DFT results

- Cr3Ge(100) surface (Pm-3n), treated as non-magnetic: PBEsol work function Φ 4.5 eV